With r²SCAN, we obtain for Zr2BC2 (I4/mmm) a net magnetic moment μ of 0.0 μB/atom. With r²SCAN, we obtain for Cu₂GaAlSe₄ (copper gallium aluminum selenide) (I4̄, tetragonal) a net magnetic moment μ of 0.0 μB/atom. Calculations on the Th-Pd compound Th₂Pd (I4/mcm, tetragonal) with r²SCAN yield a net magnetic moment μ of 0.0 μB/atom. With r²SCAN, we obtain for the Pd-Ag-Cd compound Pd₃Ag₅Cd₈ (Pmm2, orthorhombic) a net magnetic moment μ of 0.0 μB/atom. With r²SCAN, we obtain for HoIn3Te4 (R-3m) (remark: 4f moments left out) a net magnetic moment μ of 0.0 μB/atom. With r²SCAN, we obtain for the Ca-Hg-Cd compound CaHg₂Cd₃ (P6/mmm, hexagonal) a net magnetic moment μ of 0.0 μB/atom. With rev-vdW-DF2, we obtain for SrPdN (strontium palladium nitride) (P4₂/mmc, tetragonal) a net magnetic moment μ of 0.0 μB/atom. Calculations on LaMgGeH (P6̄m2, hexagonal) with r²SCAN yield a net magnetic moment μ of 0.0 μB/atom. Calculations on ArTiH2Se4 (Pmn21) with r2SCAN+D4 yield a net magnetic moment μ of 0.0 μB/atom. Calculations on AgSn₃P₄ (silver tin phosphide) (Pm3̄m, cubic) with GGA-PBEsol yield a net magnetic moment μ of 0.0 μB/atom. With GGA-PBEsol, we obtain for ReSn2P2 (P-6m2) a net magnetic moment μ of 0.0 μB/atom. Calculations on Na₅HfNb₃O₁₂ (sodium hafnium niobium oxide) (P3, trigonal) with r²SCAN yield a net magnetic moment μ of 0.0 μB/atom. With r²SCAN, we obtain for LaCuH₆ (lanthanum copper hydride) (R3̄m, rhombohedral) a net magnetic moment μ of 0.0 μB/atom. With GGA-PBEsol, we obtain for Cu₂GeS₄ (P3̄m1, trigonal) a net magnetic moment μ of 0.0 μB/atom. With r²SCAN, we obtain for CaRhSi₃ (calcium rhodium silicide) (I4mm, tetragonal) a net magnetic moment μ of 0.0 μB/atom. With r²SCAN, we obtain for MgNiH₂ (magnesium nickel hydride) (P4/mmm, tetragonal) a net magnetic moment μ of 0.0 μB/atom.